| formula | system | method | remark | result |
|---|---|---|---|---|
| amorphous In-Ga-Zn oxide (In:Ga:Zn = 10:1:1) | metal with a share of the trapped electrons at interstitial H (charge -1; with two electrons trapped on metals) | HSE06 ΔSCF on r²SCAN geometries | not checked against measurements; a learned potential made the glass; most sites may ionize in a larger cell; some sites aren't minima in HSE06; most sites include a lasting rearrangement of the glass; most sites are probably less stable than at charge +1 | 1-sigma scatter of the In 3d core-electron binding energy shift (ΔCEBE) across 23 sites where the atom concerned is indium 0.26 eV |
| amorphous In-Ga oxide (In:Ga = 2:1) | nearest metal to an H on metal at interstitial H (charge -1) | HSE06 ΔSCF on r²SCAN geometries | not checked against measurements; a learned potential made the glass; some sites include a lasting rearrangement of the glass; most sites probably have a lower form | 1-sigma scatter of the In 3d core-electron binding energy shift (ΔCEBE) across 6 sites where the atom concerned is indium 0.42 eV |